Simulation summary

According to r2SCAN, an O atom (bonded to 2 Ga and 1 Zn; 2.51 Å from the defect) at an O vacancy holding one H (charge -1; as H on metal; the missing O was bonded to 2 Ga and 2 Zn; nearest metals Zn at 2.0 Å, Ga at 2.0 Å, Zn at 2.0 Å, Ga at 2.4 Å and Zn at 3.3 Å) in amorphous InGaZnO4 (remark: not checked against measurements; a learned potential made the glass; metals trap two of the electrons, and in HSE06 such forms are almost never as stable as charge +1; without the cell's charged background, about 0.2 eV higher per unit of positive charge; with the core hole its sign may differ) has an initial-state O 1s core-level shift (CLS) from the mean O binding energy in the defect-free film of -0.38 eV and an initial-state O 1s core-level binding energy shift relative to the same atom in the defect-free structure of -0.29 eV.